Relaxed structures from a DFT study of Si2H6 adsorbed on fluorinated bixbyite In2O3(111), with 3.4 bridging F per nm²

They can include metastable forms and reference structures, such as a clean host or a free molecule. Learned potentials proposed many of the starting structures, and made any amorphous part.

A slab (F12H6In48O66Si2), relaxed in r2SCAN+rVV10 with the first 43 atoms held:
134
Lattice="14.3236 0 0 -7.1618 12.4046 0 0 0 30" pbc="T T F"
F 4.151 0.143 5.001
F 12.12 3.526 5
F 5.206 8.733 5
F -0.077 6.39 5.285
F 1.662 9.144 5.285
F -1.592 9.274 5.285
O 3.451 6.006 5.653
O -3.689 6.41 5.653
O 0.231 12.391 5.653
O 8.844 3.03 5.839
O 5.36 3.228 5.839
O 7.274 6.145 5.839
O 10.521 0.148 5.889
O 2.026 3.216 5.889
O 8.93 9.039 5.889
In -1.907 5.341 6.19
In 3.485 8.084 6.189
In -1.586 11.382 6.19
In 3.672 1.929 6.34
In 7.034 1.99 6.258
In 10.812 2.217 6.339
In 9.079 5.097 6.258
In 5.365 5.315 6.258
In 6.994 8.256 6.339
In -0.003 8.269 6.433
In 1.715 5.209 6.535
In -3.512 8.311 6.535
In 1.789 11.287 6.535
In 0.351 2.24 6.654
In -5.401 10.977 6.654
In 5.042 11.591 6.654
O 1.878 0.639 6.799
O 12.827 1.309 6.797
O 6.772 10.455 6.797
O -0.246 4.362 7.107
O 3.502 10.012 7.106
O -3.265 10.432 7.107
O 5.278 0.785 7.202
O 11.001 4.179 7.202
O 5.2 7.438 7.201
O -1.668 7.31 7.318
O 1.661 7.307 7.317
O -0.001 10.191 7.318
O 7.311 2.254 8.325
O 5.472 4.96 8.335
O 8.721 5.231 8.335
O 10.545 1.835 8.527
O 3.486 2.349 8.532
O 7.459 8.22 8.559
O 1.941 4.876 8.704
O -3.912 8.284 8.729
O 1.964 11.642 8.702
O 0.293 2.024 8.828
O -5.564 11.137 8.832
O 5.251 11.652 8.826
In 2.061 0.874 9.145
In 12.537 1.354 9.136
In 6.868 10.193 9.131
In 5.42 1.295 9.207
In 10.483 4.021 9.191
In 5.583 7.07 9.209
In 0 4.144 9.314
In -3.577 10.336 9.316
In 3.561 10.335 9.304
In 7.175 4.145 9.368
In 8.746 1.195 9.457
In 3.834 4.225 9.458
In 1.786 6.918 9.473
In 8.91 6.996 9.533
In -2.058 7.396 9.487
In 0.261 10.484 9.472
O -0.303 6.242 9.797
O 1.884 9.029 9.781
O -1.611 9.536 9.806
O -1.93 3.388 9.923
O 5.172 9.046 9.918
O -3.266 12.381 9.921
O 6.874 0.044 10.112
O 10.816 5.902 10.098
O 3.785 6.424 10.116
O 5.613 3.053 10.378
O 8.886 3.313 10.379
O 7.048 6.068 10.399
O 12.633 0.946 11.275
O 1.656 0.985 11.282
O 7.13 10.508 11.271
O 9.107 0.828 11.46
O 0.271 3.93 11.501
O 3.349 4.081 11.46
O -3.913 10.224 11.51
O 3.603 10.658 11.508
O 9.135 7.486 11.624
O 1.519 6.958 11.76
O -1.927 7.58 11.789
O 0.357 10.191 11.837
In -0.329 6.032 12.012
In 2.09 9.073 11.97
In -1.781 9.67 12.005
In 14.306 0.027 12.145
In -1.688 3.011 12.085
In 5.322 9.405 12.081
In -3.671 12.364 12.088
In 10.665 6.129 12.24
In 3.509 6.053 12.31
In 0.15 12.4 12.314
In 10.822 0.168 12.447
In 1.902 2.937 12.429
In 8.658 9.385 12.381
In 8.939 2.898 12.455
In 5.236 3.162 12.457
In 7.28 6.278 12.489
O -1.989 4.972 12.742
O -1.79 11.65 12.71
O 3.774 8.131 12.759
O 7.032 2.093 12.879
O 8.924 4.985 12.865
O 5.467 5.237 12.877
O 6.891 8.312 12.949
O 3.654 1.851 13.01
O 10.884 2.233 13.001
F 0.019 1.899 13.312
F -5.605 11.476 13.301
F 5.484 11.509 13.309
F 2.174 4.77 13.625
F 1.938 11.909 13.641
H -0.125 6.872 14.001
H -2.2 9.245 14.08
H -3.555 6.886 14.18
F -4.466 8.954 14.17
Si -2.983 8.155 14.826
Si -0.922 6.999 15.296
H -1.028 5.613 15.819
H 0.025 7.771 16.153
H -3.42 8.461 16.207

A slab (F12H6In48O66Si2), relaxed in r2SCAN+rVV10 with the first 43 atoms held:
134
Lattice="14.3236 0 0 -7.1618 12.4046 0 0 0 30" pbc="T T F"
F 4.151 0.143 5.001
F 12.12 3.526 5
F 5.206 8.733 5
F -0.077 6.39 5.285
F 1.662 9.144 5.285
F -1.592 9.274 5.285
O 3.451 6.006 5.653
O -3.689 6.41 5.653
O 0.231 12.391 5.653
O 8.844 3.03 5.839
O 5.36 3.228 5.839
O 7.274 6.145 5.839
O 10.521 0.148 5.889
O 2.026 3.216 5.889
O 8.93 9.039 5.889
In -1.907 5.341 6.19
In 3.485 8.084 6.189
In -1.586 11.382 6.19
In 3.672 1.929 6.34
In 7.034 1.99 6.258
In 10.812 2.217 6.339
In 9.079 5.097 6.258
In 5.365 5.315 6.258
In 6.994 8.256 6.339
In -0.003 8.269 6.433
In 1.715 5.209 6.535
In -3.512 8.311 6.535
In 1.789 11.287 6.535
In 0.351 2.24 6.654
In -5.401 10.977 6.654
In 5.042 11.591 6.654
O 1.878 0.639 6.799
O 12.827 1.309 6.797
O 6.772 10.455 6.797
O -0.246 4.362 7.107
O 3.502 10.012 7.106
O -3.265 10.432 7.107
O 5.278 0.785 7.202
O 11.001 4.179 7.202
O 5.2 7.438 7.201
O -1.668 7.31 7.318
O 1.661 7.307 7.317
O -0.001 10.191 7.318
O 7.315 2.249 8.326
O 5.453 4.945 8.327
O 8.721 5.212 8.329
O 10.555 1.846 8.534
O 3.48 2.338 8.534
O 7.444 8.219 8.536
O 1.934 4.873 8.706
O -3.914 8.289 8.706
O 1.973 11.642 8.709
O 0.293 2.021 8.834
O -5.563 11.137 8.834
O 5.257 11.647 8.836
In 2.06 0.867 9.152
In 5.42 1.288 9.207
In 12.538 1.352 9.152
In 10.497 4.054 9.209
In 5.566 7.064 9.206
In 6.878 10.184 9.152
In 0.001 4.14 9.312
In -3.583 10.332 9.311
In 3.571 10.332 9.319
In 7.162 4.135 9.367
In 8.758 1.205 9.461
In 3.825 4.214 9.456
In 1.785 6.922 9.473
In 8.898 6.984 9.466
In -2.063 7.398 9.47
In 0.275 10.49 9.474
O -0.299 6.249 9.788
O 1.899 9.022 9.799
O -1.609 9.533 9.782
O -1.926 3.397 9.931
O 5.18 9.038 9.933
O -3.261 12.372 9.93
O 6.879 0.056 10.119
O 10.842 5.936 10.129
O 3.766 6.413 10.118
O 5.6 3.042 10.377
O 8.888 3.329 10.38
O 6.995 6.033 10.381
O 1.664 0.963 11.296
O 12.653 0.961 11.294
O 7.161 10.477 11.299
O 9.132 0.845 11.46
O 0.257 3.931 11.519
O 3.33 4.064 11.456
O 9.024 7.48 11.467
O -3.889 10.215 11.516
O 3.627 10.648 11.539
O 1.497 6.958 11.81
O -1.869 7.633 11.83
O 0.373 10.231 11.787
In -0.35 6.036 11.974
In 2.096 9.08 12
In -1.76 9.697 11.967
In -1.705 3.062 12.097
In 5.366 9.393 12.096
In -3.661 12.348 12.098
In -0.002 0.001 12.161
In 7.333 0.014 12.313
In 3.509 6.027 12.305
In 10.647 6.349 12.323
In 10.844 0.184 12.443
In 1.898 2.916 12.441
In 8.743 9.298 12.445
In 8.964 2.957 12.459
In 5.243 3.155 12.457
In 7.282 6.279 12.46
O 3.808 8.096 12.738
O -2.019 5.059 12.75
O -1.775 11.629 12.751
O 7.06 2.114 12.873
O 8.965 5.053 12.877
O 5.469 5.224 12.875
O 3.67 1.837 13.009
O 10.896 2.259 13.008
O 6.922 8.303 13.017
F 0.061 1.884 13.327
F -5.562 11.409 13.327
F 5.505 11.539 13.331
F 2.199 4.734 13.645
F -4.143 8.139 13.645
F 1.955 11.945 13.653
H 1.558 9.298 14.155
H 1.446 7.023 14.864
H 4.826 9.596 14.997
H 4.85 7.152 15.215
Si 1.92 8.367 15.29
Si 4.229 8.416 15.673
H 1.079 8.841 16.417
H 4.463 8.565 17.134

A slab (F12H6In48O66Si2), relaxed in r2SCAN+rVV10 with the first 43 atoms held:
134
Lattice="14.3236 0 0 -7.1618 12.4046 0 0 0 30" pbc="T T F"
F 4.151 0.143 5.001
F 12.12 3.526 5
F 5.206 8.733 5
F -0.077 6.39 5.285
F 1.662 9.144 5.285
F -1.592 9.274 5.285
O 3.451 6.006 5.653
O -3.689 6.41 5.653
O 0.231 12.391 5.653
O 8.844 3.03 5.839
O 5.36 3.228 5.839
O 7.274 6.145 5.839
O 10.521 0.148 5.889
O 2.026 3.216 5.889
O 8.93 9.039 5.889
In -1.907 5.341 6.19
In 3.485 8.084 6.189
In -1.586 11.382 6.19
In 3.672 1.929 6.34
In 7.034 1.99 6.258
In 10.812 2.217 6.339
In 9.079 5.097 6.258
In 5.365 5.315 6.258
In 6.994 8.256 6.339
In -0.003 8.269 6.433
In 1.715 5.209 6.535
In -3.512 8.311 6.535
In 1.789 11.287 6.535
In 0.351 2.24 6.654
In -5.401 10.977 6.654
In 5.042 11.591 6.654
O 1.878 0.639 6.799
O 12.827 1.309 6.797
O 6.772 10.455 6.797
O -0.246 4.362 7.107
O 3.502 10.012 7.106
O -3.265 10.432 7.107
O 5.278 0.785 7.202
O 11.001 4.179 7.202
O 5.2 7.438 7.201
O -1.668 7.31 7.318
O 1.661 7.307 7.317
O -0.001 10.191 7.318
O 7.318 2.247 8.338
O 5.446 4.959 8.354
O 8.711 5.227 8.354
O 10.561 1.859 8.559
O 3.49 2.346 8.563
O 7.426 8.183 8.571
O 1.94 4.877 8.734
O -3.908 8.296 8.722
O 1.97 11.655 8.709
O 0.293 2.023 8.845
O -5.559 11.124 8.857
O 5.271 11.639 8.852
In 2.059 0.864 9.143
In 6.886 10.174 9.134
In 5.432 1.275 9.199
In 12.546 1.348 9.158
In 10.51 4.054 9.22
In 5.543 7.057 9.21
In 0 4.138 9.311
In -3.545 10.344 9.287
In 3.565 10.342 9.288
In 7.165 4.128 9.363
In 1.759 6.944 9.439
In 8.767 1.209 9.474
In 3.823 4.215 9.491
In 8.915 6.997 9.465
In -2.054 7.399 9.463
In 0.275 10.499 9.459
O -0.296 6.255 9.82
O 1.895 9.033 9.811
O -1.583 9.519 9.805
O 5.177 9.039 9.938
O -3.251 12.374 9.931
O -1.917 3.397 9.973
O 6.889 0.052 10.149
O 10.821 5.956 10.165
O 3.726 6.43 10.156
O 5.614 3.026 10.392
O 8.889 3.357 10.412
O 6.885 5.98 10.486
O 1.674 0.947 11.303
O 12.669 0.923 11.319
O 7.185 10.365 11.37
O 9.138 0.862 11.487
O 0.312 3.945 11.534
O 8.937 7.481 11.51
O -3.828 10.211 11.498
O 3.607 10.674 11.519
O 3.476 4.108 11.579
O 1.45 7.032 11.892
O -1.898 7.631 11.886
O 0.387 10.232 11.856
In -0.365 6.037 11.996
In 2.113 9.116 11.992
In 5.319 9.451 12.049
In -1.719 9.7 11.986
In -1.669 3.038 12.128
In -3.644 12.338 12.086
In -7.144 12.381 12.165
In 7.355 0.001 12.342
In 3.352 6.098 12.294
In -3.633 6.335 12.346
In 5.251 2.998 12.438
In 8.842 9.351 12.416
In 10.854 0.185 12.463
In 1.916 2.92 12.453
In 9.011 2.926 12.476
In 7.43 6.212 12.453
O -1.999 5.028 12.782
O 3.85 8.113 12.757
O -1.765 11.645 12.767
O 7.087 2.113 12.935
O 3.637 1.809 13.046
O 9.054 5.029 12.954
O 10.931 2.236 13.051
F 0.072 1.87 13.341
O 5.63 5.143 13.26
O 6.927 8.271 13.304
F -5.532 11.387 13.343
F 5.54 11.408 13.341
F 2.214 4.79 13.684
F -4.253 8.143 13.704
F 1.99 11.899 13.663
Si 5.475 4.929 14.922
Si 6.825 8.536 14.965
H 4.764 3.639 15.124
H 5.435 8.889 15.327
H 7.745 9.647 15.304
H 6.814 4.859 15.549
H 4.685 6.047 15.489
H 7.248 7.3 15.663
